Calculated properties

InGaZnO4, recoiling O atom, layered, Ga/Zn-ordered structure, axes b < a < c, bonded to 1 Ga and 3 In, 182-atom cell at 0 K, kicked about 3° off [001], 56° from pointing at a bonded neighbour, on a line that passes 1.7 Å from the O atom 4.5 Å ahead, one trajectory after a recoil of 15.7 eV
functional: r2SCAN molecular dynamics
remark: may be off, as a trajectory didn't conserve energy well
distance of the struck atom from its site (at 311.51 fs): 5.54 Å
distance of the struck atom from its site (at 469 fs): 5.49 Å